Task: estimate the ωB97M-V//ωB97X-D3(BJ) result for the gas-phase dissociative ionization e⁻ + Si(OtBu)3 → Si(OtBu)2 + OtBu⁺ (rearranged) + 2 e⁻ (remark: not checked against measurements).
Answer: reaction threshold energy from thermochemistry at 0 K 8.64 eV

Q: What does ωB97M-V//ωB97X-D3(BJ) give for dissociative electron capture by gaseous Re(OH)2 to form the Re(OH)⁻ anion and neutral OH (remark: not checked against measurements; includes a large, rough spin-orbit shift; a ground state's spin is unsure)?
A: The reaction threshold energy from thermochemistry at 0 K is 3.86 eV.

Q: What does r2SCAN-D4//ωB97X-D3(BJ) give for gas-phase NH2⁺ formation via e⁻ + HfF3(NH2) → HfF3 + NH2⁺ + 2e⁻ (remark: not checked against measurements)?
A: The reaction threshold energy from thermochemistry at 0 K is 15.54 eV.

Task: estimate the r2SCAN-D4//ωB97X-D3(BJ) result for the gas-phase dissociative ionization e⁻ + MoO2Cl(OMe) → MoOCl(OMe)⁺ + O + 2 e⁻ (remark: not checked against measurements).
Answer: reaction threshold energy from thermochemistry at 0 K 14.60 eV

Task: estimate the r2SCAN-D4//ωB97X-D3(BJ) result for F⁻ production by DEA to gas-phase C2F6 with C2F5 as the neutral fragment (parent molecule: hexafluoroethane) (remark: not checked against measurements).
Answer: reaction threshold energy from thermochemistry at 0 K 1.92 eV

Q: What does PBE0-D3(BJ)//ωB97X-D3(BJ) give for the gas-phase dissociative ionization e⁻ + InMe(SiMe3) → InMe⁺ + SiMe3 + 2 e⁻ (remark: not checked against measurements)?
A: The reaction threshold energy from thermochemistry at 0 K is 8.40 eV.

Q: What does PBE0-D3(BJ)//ωB97X-D3(BJ) give for the gas-phase reaction e + RuO2F2 → RuOF2 + O⁺ + 2e (remark: not checked against measurements)?
A: The reaction threshold energy from thermochemistry at 0 K is 17.32 eV.

Task: estimate the B2GP-PLYP-D3(BJ)//ωB97X-D3(BJ) result for the gas-phase dissociative electron attachment e⁻ + SiFBr2I → SiFBr2 + I⁻ (remark: not checked against measurements).
Answer: reaction threshold energy from thermochemistry at 0 K 0.17 eV

Q: What does r2SCAN-D4//ωB97X-D3(BJ) give for the gas-phase dissociative ionization e⁻ + Ta(NtBu)Cl3 → TaCl3⁺ + NtBu + 2 e⁻ (remark: not checked against measurements)?
A: The reaction threshold energy from thermochemistry at 0 K is 13.62 eV.

Q: What does CCSD(T)//ωB97X-D3(BJ) give for dissociative electron capture by gaseous RuF2(CO) to form the RuF2⁻ anion and neutral CO (remark: not checked against measurements)?
A: The reaction threshold energy from thermochemistry at 0 K is -1.08 eV.

Q: What does CCSD(T)//ωB97X-D3(BJ) give for the gas-phase dissociative ionization e⁻ + SnH2(py) → SnH(py)⁺ + H + 2 e⁻ (py: pyridine) (remark: not checked against measurements)?
A: The reaction threshold energy from thermochemistry at 0 K is 8.40 eV.

Task: estimate the B2GP-PLYP-D3(BJ)//ωB97X-D3(BJ) result for the Cd⁺ + F⁻ ion-pair channel in gas-phase electron–CdF collisions (remark: not checked against measurements).
Answer: reaction threshold energy from thermochemistry at 0 K 7.95 eV

Q: What does r2SCAN-D4//ωB97X-D3(BJ) give for the gas-phase dissociative electron attachment e⁻ + In(C5Me5)Me → In(C5Me5) + CH3⁻ (remark: not checked against measurements)?
A: The reaction threshold energy from thermochemistry at 0 K is 0.42 eV.

Q: What does B2GP-PLYP-D3(BJ)//ωB97X-D3(BJ) give for the gas-phase ion-pair dissociation e⁻ + WH2Cl2 → WH2Cl⁺ + Cl⁻ + e⁻ (remark: not checked against measurements)?
A: The reaction threshold energy from thermochemistry at 0 K is 9.38 eV.

Task: estimate the r2SCAN-D4//ωB97X-D3(BJ) result for the gas-phase ion-pair dissociation e⁻ + GeH2Br2 → GeHBr2⁺ + H⁻ + e⁻ (remark: not checked against measurements).
Answer: reaction threshold energy from thermochemistry at 0 K 10.53 eV

Task: estimate the B2GP-PLYP-D3(BJ)//ωB97X-D3(BJ) result for F⁻ production by DEA to gas-phase CF3SH with CF2SH as the neutral fragment (parent molecule: trifluoromethanethiol) (remark: not checked against measurements).
Answer: reaction threshold energy from thermochemistry at 0 K 1.71 eV

Q: What does CCSD(T)//ωB97X-D3(BJ) give for Br⁻ production by DEA to gas-phase SnClBr with SnCl as the neutral fragment (remark: not checked against measurements)?
A: The reaction threshold energy from thermochemistry at 0 K is 0.07 eV.

Task: estimate the r2SCAN-D4//ωB97X-D3(BJ) result for gas-phase CO⁺ formation via e⁻ + Mo(CO)4(PF3) → Mo(CO)3(PF3) + CO⁺ + 2e⁻ (remark: not checked against measurements).
Answer: reaction threshold energy from thermochemistry at 0 K 15.62 eV

Q: What does PBE0-D3(BJ)//ωB97X-D3(BJ) give for Br⁻ production by DEA to gas-phase SrBr2 with SrBr as the neutral fragment (remark: not checked against measurements)?
A: The reaction threshold energy from thermochemistry at 0 K is 0.98 eV.

Task: estimate the PBE0-D3(BJ)//ωB97X-D3(BJ) result for gas-phase NCO⁺ formation via e⁻ + Te(NCO)2 → Te(NCO) + NCO⁺ + 2e⁻ (remark: not checked against measurements).
Answer: reaction threshold energy from thermochemistry at 0 K 14.22 eV

Q: What does ωB97M-V//ωB97X-D3(BJ) give for the gas-phase electron-impact dissociative ionization e + Mo(C2H4)(CO)5 → Mo(CO)5⁺ + C2H4 + 2e (remark: not checked against measurements; far from the other functionals)?
A: The reaction threshold energy from thermochemistry at 0 K is 9.04 eV.

Q: What does PBE0-D3(BJ)//ωB97X-D3(BJ) give for the gas-phase electron-impact dissociative ionization e + As(NCO)3 → As(NCO)2⁺ + NCO + 2e (remark: not checked against measurements)?
A: The reaction threshold energy from thermochemistry at 0 K is 11.35 eV.

Task: estimate the r2SCAN-D4//ωB97X-D3(BJ) result for Cu(NH2)⁻ formation by electron attachment to gas-phase CuCl(NH2) with loss of a neutral chlorine atom (remark: not checked against measurements; the double hybrid and the other functionals disagree).
Answer: reaction threshold energy from thermochemistry at 0 K 3.15 eV

Task: estimate the ωB97M-V//ωB97X-D3(BJ) result for the gas-phase dissociative ionization e⁻ + CF3CHO → CF3CO + H⁺ + 2 e⁻ (parent molecule: trifluoroacetaldehyde).
Answer: reaction threshold energy from thermochemistry at 0 K 17.35 eV